HSE06 predicts that C(Al)–V(Al) in α-alumina (most stable geometry for each charge state) (remark: the spin is unsure; the supercell may bias an open shell's anisotropy; not checked against measurements) has a change in defect formation energy at -1.5% volumetric strain under hydrostatic deformation, charge state 0 of 117 meV, a change in defect formation energy at +1.5% volumetric strain under hydrostatic deformation, charge state 0 of -145 meV, a change in defect formation energy at -2% biaxial strain in the (001) plane for charge state 0 of -183 meV, a change in defect formation energy at +2% biaxial strain in the (001) plane for charge state 0 of -49 meV, a formation energy at -1% strain under [100] uniaxial stress relative to the unstrained crystal, charge state 0, energetically most favourable orientation of -33 meV and a formation energy at +1% strain under [100] uniaxial stress relative to the unstrained crystal, charge state 0, energetically most favourable orientation of -8 meV.

HSE06 gives Sc(Ga)–Hᵢ in wurtzite gallium nitride (most stable geometry for each charge state) (remark: not checked against measurements) a formation energy change ΔE_form at the VBM for defect charge -1 and a -1.5% hydrostatic change in cell volume of 171 meV, a formation energy change ΔE_form at the VBM for defect charge -1 and a +1.5% hydrostatic change in cell volume of -168 meV, a ΔE_form (-2% biaxial strain, (001) plane, q = -1, EF at VBM) of 248 meV, a ΔE_form (+2% biaxial strain, (001) plane, q = -1, EF at VBM) of -421 meV, a change in defect formation energy at -1% strain under uniaxial stress along [100] for charge state -1, most favorable orientation, Fermi level at the VBM of 2 meV and a change in defect formation energy at +1% strain under uniaxial stress along [100] for charge state -1, most favorable orientation, Fermi level at the VBM of -87 meV.

HSE06 gives In(Si)–Pt(Si) in diamond cubic silicon (Fd3̄m, cubic) (most stable geometry for each charge state) (remark: the spin is unsure) a formation energy change ΔE_form at the VBM for defect charge -1 and a -1.5% hydrostatic change in cell volume of 84 meV, a formation energy change ΔE_form at the VBM for defect charge -1 and a +1.5% hydrostatic change in cell volume of -84 meV, a strain-induced change in formation energy of the defect in charge state -1 with the Fermi level at the valence band maximum, most favourable orientation, (001) biaxial strain of -2% of -154 meV, a strain-induced change in formation energy of the defect in charge state -1 with the Fermi level at the valence band maximum, most favourable orientation, (001) biaxial strain of +2% of -472 meV, a change in defect formation energy at -1% strain under uniaxial stress along [110] for charge state -1, most favorable orientation, Fermi level at the VBM of -109 meV and a change in defect formation energy at +1% strain under uniaxial stress along [110] for charge state -1, most favorable orientation, Fermi level at the VBM of -205 meV.

HSE06 gives Ga on Si's site next to Sn on Si's site in α-quartz SiO2 (P3221) (in its lowest form at each charge) (remark: the pair may not be bound; not checked against measurements) a formation energy change ΔE_form at the VBM for defect charge -1 and a -1.5% hydrostatic change in cell volume of 71 meV, a formation energy change ΔE_form at the VBM for defect charge -1 and a +1.5% hydrostatic change in cell volume of -67 meV, a ΔE_form (-2% biaxial strain, (001) plane, q = -1, EF at VBM) of 206 meV, a ΔE_form (+2% biaxial strain, (001) plane, q = -1, EF at VBM) of -204 meV, a change in defect formation energy at -1% strain under uniaxial stress along [100] for charge state -1, most favorable orientation, Fermi level at the VBM of 22 meV and a change in defect formation energy at +1% strain under uniaxial stress along [100] for charge state -1, most favorable orientation, Fermi level at the VBM of -90 meV.